Calculated properties

crystal, space group, method, result
Mo-Ru-Ni compound MoRuNi2, #139, rev-vdW-DF2, energy of formation -0.01 eV/atom
Pd-Au-Sn compound Pd2Au2Sn, #139, r2SCAN, "resistivity times mean free path, ρλ (along c) 17.42 10⁻¹⁶ Ω m²"